Simulation summary

[MACE-MPA-0 (machine-learned potential)] Al2BGaP4 (Pmm2): formation energy = -0.34 eV per atom
[GGA-PBEsol] AuO2 (Fd-3m) (remark: doubtful: it includes the strain energy of another functional's geometry): formation energy = 0.28 eV per atom
[r²SCAN] MoPbS2Se2 (Cm) (remark: doubtful: it includes the strain energy of another functional's geometry): formation energy = -0.32 eV per atom
[r²SCAN] Mn4O5 (Cmcm) (remark: not the ground state; doubtful: it includes the strain energy of another functional's geometry): formation energy = -1.98 eV per atom